Computed values

When the recoil ejection of Hf from the surface of monoclinic HfO2(001) fluorinated with 7.6 bridging F/nm² (kick 25° from the outward normal at a random open azimuth to the Hf atom, which has 4 Hf-O and 2 Hf-F bonds to the surface and lies 1.13 Å below the highest atom, 1.06 nm² cell at 0 K, one trajectory after a recoil of 30.67 eV, the departing fragment being the kicked atoms with any ligands that hung on them, less any that have broken away) is calculated with r2SCAN molecular dynamics (remark: may be off, as the trajectory didn't conserve energy well), the greatest force pulling the departing fragment back is 8.91 eV/Å and the rise of the departing fragment at the greatest force is 7.22 Å.

When the recoil ejection of WO from the surface of initially bare W(110), then modified (added O: 3.5 per nm²) (kick along the outward normal to the group WO as a whole with ligands that it shared with its neighbours, which has 10 W-W and 2 O-W bonds to the surface and whose W lies 1.15 Å below the highest atom, 0.85 nm² cell at 0 K, one trajectory after a recoil of 11.77 eV, the departing fragment being the kicked atoms with any ligands that hung on them, less any that have broken away) is calculated with r2SCAN molecular dynamics, the greatest force pulling the departing fragment back is 5.25 eV/Å and the rise of the departing fragment at the greatest force is 1.56 Å.